Co3Ni4Cu (No. 10) by SevenNet-0 (machine-learned potential) → lowest optical phonon at the zone centre (negative if imaginary) 116.9 cm⁻¹
InGa4P2Sb3 (No. 160) by PET-OMat-S (machine-learned potential) → lowest optical phonon at the zone centre (negative if imaginary) 32.27 cm⁻¹